Q: What does HSE06 give for the complex formed by a carbon-on-oxygen substitution and a magnesium-on-hafnium substitution in m-HfO2 (in its lowest form at each charge) (remark: its two charges lie on unlike sites or axes; not checked against measurements)?
A: The transition level above valence band (+1/0) is 3.54 eV, the pressure coefficient of the transition level's height above the valence band (+1/0) is 16 meV/GPa and the pressure coefficient of the transition level's depth below the conduction band (+1/0) is -15 meV/GPa.

Q: What does HSE06 give for the molybdenum interstitial in zincblende AlP (space group F-43m) (remark: a lower state may be missing; less sure for a partly filled d or f shell; this method missed its lab check)?
A: The transition level above valence band (+2/+1) is 0.59 eV, the transition level below conduction band (+2/+1) is 1.69 eV, the transition level above valence band (+1/0) is 1.23 eV and the transition level below conduction band (+1/0) is 1.05 eV.

Q: What does r2SCAN with HSE06 band edges + a polaron self-interaction correction give for a lanthanum-on-aluminum substitution in ordered Sc0.125Al0.875N (space group Cm) (an ordered alloy, on the 2a site with 4 N neighbours at a mean 1.91 Å) (remark: less sure for a partly filled d or f shell; the host's gap may be too narrow)?
A: The transition level above valence band (+1/0) is 0.82 eV and the transition level below conduction band (+1/0) is 4.53 eV.

Task: estimate the HSE06 result for the complex formed by a substitutional carbon impurity and a substitutional indium impurity in diamond cubic Si (space group Fd-3m) (in its lowest form at each charge).
Answer: transition level above valence band (0/-1) 0.09 eV, pressure coefficient of the transition level's height above the valence band (0/-1) -4 meV/GPa and pressure coefficient of the transition level's depth below the conduction band (0/-1) -14 meV/GPa

Q: What does r2SCAN give for a gallium-on-nitrogen antisite in hexagonal GaN (net spin 1 μB at charge +3 and 2 μB at charge +2, in a metastable form at charge +2) (remark: one charge is never the lowest (negative U); this method missed its lab check)?
A: The transition level above valence band (+3/+2) is 0.31 eV and the transition level below conduction band (+3/+2) is 2.06 eV.

Task: estimate the HSE06 result for the complex formed by a lithium-on-zinc substitution and a missing zinc atom in zincite (ZnO) (in its lowest form at each charge) (remark: the pair may not be bound; its two charges lie on unlike sites or axes; not checked against measurements).
Answer: transition level above valence band (-2/-3) 2.03 eV

Q: What does HSE06 + a hydrogenic model with r2SCAN's band mass give for Be on Al's site in CuAu-ordered GaAlAs2 (space group P-4m2) (an ordered alloy) (remark: not checked against measurements)?
A: The transition level above valence band (0/-1) is 0.04 eV and the transition level below conduction band (0/-1) is 1.81 eV.

Q: What does HISS give for the platinum interstitial in β-Si3N4 (space group P63/m) (net spin 1 μB at charge +1 and 0 μB at charge 0) (remark: this method missed its lab check)?
A: The transition level above valence band (+1/0) is 2.54 eV and the transition level below conduction band (+1/0) is 4.09 eV.

Task: estimate the r2SCAN with HSE06 band edges result for the zinc interstitial in ordered Hf0.5Zr0.5O2 (space group P21) (an ordered alloy) (remark: a lower state may be missing; the host's gap may be too narrow).
Answer: transition level above valence band (+2/0) 4.21 eV and transition level below conduction band (+2/0) 1.49 eV

Q: What does r2SCAN with HSE06 band edges give for an arsenic-on-dysprosium substitution in dysprosium oxide Dy2O3 (space group Ia-3) (on the 8a site with 6 O neighbours at a mean 2.28 Å) (remark: the host's gap may be too narrow; 4f levels left out)?
A: The transition level above valence band (+2/0) is 2.46 eV, the transition level below conduction band (+2/0) is 2.99 eV, the transition level above valence band (0/-2) is 4.37 eV and the transition level below conduction band (0/-2) is 1.08 eV.

Task: estimate the rev-vdW-DF2 result for Ba on Mo's site in free-standing monolayer 2H-MoS2 (remark: such values missed their lab check).
Answer: transition level above valence band (-1/-2) 1.89 eV, transition level below conduction band (-1/-2) -0.16 eV and transition level relative to the vacuum level (-1/-2) -4.27 eV

Task: estimate the PBEsol on r2SCAN geometries result for interstitial La in a-SiCN:H with 39 at.% H (mean over cells' lowest sites) (remark: not checked against measurements; the glass is a bond-switching model).
Answer: transition level above valence band (+3/+1) 0.44 eV and transition level above valence band (+1/0) 2.47 eV

Task: estimate the dielectric-dependent range-separated hybrid r2SCAN result for fluorine adatom on free-standing single-layer 1T-HfSe2 (remark: a shallow level, mostly set by the cell's size; depends on the cell's size; such values missed their lab check).
Answer: transition level above valence band (0/-1) 0.55 eV, transition level below conduction band (0/-1) 1.51 eV and transition level relative to the vacuum level (0/-1) -5.95 eV

Task: estimate the G₀W₀@r2SCAN + r2SCAN relaxation energies result for interstitial Cr in InAl7N8 (space group Cm) (an ordered alloy) (remark: a lower state may be missing; less sure for a partly filled d or f shell; the host's gap may be too narrow; not converged with the cell's size; not checked against measurements).
Answer: transition level above valence band (+1/0) 4.53 eV

Q: What does HSE06 give for a selenium-on-oxygen substitution in Si2ON2 (space group Cmc21) (remark: the host's gap may be too narrow)?
A: The transition level above valence band (+1/0) is 0.67 eV and the transition level below conduction band (+1/0) is 5.92 eV.

Task: estimate the r2SCAN+rVV10 result for P on Se's site in free-standing monolayer SnSe (puckered) (remark: a shallow level, mostly set by the cell's size; depends on the cell's size; such values missed their lab check).
Answer: transition level above valence band (0/-1) 0.29 eV, transition level below conduction band (0/-1) 1.10 eV and transition level relative to the vacuum level (0/-1) -4.37 eV

Q: What does HSE06 give for a bismuth-on-zirconium substitution in zirconium oxide ZrO2 (space group Pca21) (remark: spin-orbit coupling matters here, and is left out; the host's gap may be too narrow; this method missed its lab check)?
A: The transition level above valence band (+1/-1) is 1.95 eV and the transition level below conduction band (+1/-1) is 3.58 eV.

Q: What does r2SCAN with HSE06 band edges give for a carbon-on-fluorine substitution in rhombohedral YOF (remark: the host's gap may be too narrow)?
A: The transition level above valence band (-2/-3) is 4.93 eV and the transition level below conduction band (-2/-3) is 1.71 eV.

Task: estimate the r2SCAN+rVV10 with spin–orbit coupling result for substrate-free 1L 2H-WS2 containing an intralayer C interstitial (remark: the same atoms are lower as another defect; one charge is never the lowest in HSE06 (negative U); such values missed their lab check).
Answer: transition level above valence band (+2/+1) -0.06 eV, transition level below conduction band (+2/+1) 1.77 eV, transition level relative to the vacuum level (+2/+1) -5.78 eV, transition level above valence band (+1/0) -0.37 eV, transition level below conduction band (+1/0) 2.08 eV and transition level relative to the vacuum level (+1/0) -6.10 eV

Q: What does r2SCAN with HSE06 band edges + a hydrogenic model with r2SCAN's band mass give for interstitial Ti in beta-Ga2O3 (space group C2/m) (remark: a lower state may be missing; less sure for a partly filled d or f shell; the host's gap may be too narrow)?
A: The transition level above valence band (+2/+1) is 4.08 eV, the transition level below conduction band (+2/+1) is 0.12 eV, the transition level above valence band (+1/0) is 4.17 eV and the transition level below conduction band (+1/0) is 0.03 eV.

Q: What does G₀W₀@r2SCAN + r2SCAN relaxation energies give for an arsenic-on-lithium substitution in ferroelectric LiTaO3 (remark: the host's gap is unsure; not converged with the cell's size; not checked against measurements)?
A: The transition level above valence band (+4/+2) is 3.09 eV.

Q: What does r2SCAN give for substitutional N at the O site in amorphous InGaZnO4 quenched at 270 K/ps (at an O site originally bonded to Zn at 1.89 Å, Zn at 1.95 Å, Zn at 2.10 Å, In at 2.17 Å) (remark: a learned potential made the glass; not checked against measurements, and a related check on crystals missed; one site in one model)?
A: The transition level above valence band (+1/-1) is 0.53 eV.

Q: What does r2SCAN give for Co on Al's site in α-Al2O3 (space group R-3c) (in its lowest form at each charge) (remark: not checked against measurements)?
A: The transition level above valence band (0/-1) is 3.07 eV, the pressure coefficient of the transition level's height above the valence band (0/-1) is 34 meV/GPa and the pressure coefficient of the transition level's depth below the conduction band (0/-1) is 16 meV/GPa.

Q: What does r2SCAN+rVV10 give for Zn_Sn in free-standing monolayer 1T-SnS2 (remark: the same atoms are lower as another defect; an unsure charge correction; such values missed their lab check)?
A: The transition level above valence band (+2/0) is 0.15 eV, the transition level below conduction band (+2/0) is 1.81 eV and the transition level relative to the vacuum level (+2/0) is -6.97 eV.